| compound | case | theory | remark | 0 K thermochemical threshold energy [eV] |
|---|---|---|---|---|
| the gas-phase dissociative electron attachment e⁻ + Ru(PhEt)(dmbd) → Ru(PhEt)⁻ + dmbd | PhEt: ethylbenzene, dmbd: 2,3-dimethylbutadiene | PBE0-D3(BJ)//ωB97X-D3(BJ) | not checked against measurements | 3.20 |
| I⁺ fragment ion production via e⁻ + GaHI → GaH + I⁺ + 2e⁻ in the gas phase | - | r2SCAN-D4//ωB97X-D3(BJ) | not checked against measurements | 12.37 |
| gas-phase dissociative electron attachment e⁻ + SiCpMe2 → SiCpMe⁻ (rearranged) + CH3 | - | ωB97M-V//ωB97X-D3(BJ) | not checked against measurements | 1.82 |
| I⁺ fragment ion production via e⁻ + CoI2 → CoI + I⁺ + 2e⁻ in the gas phase | - | B2GP-PLYP-D3(BJ)//ωB97X-D3(BJ) | not checked against measurements; includes a large, rough spin-orbit shift | 12.87 |